Computed values

Compound; Space group; Method; Remark; net magnetization [μ_B/atom]
Li3Cr2VO6; C2/m; r²SCAN+U; the magnetic order is undecided; 0.3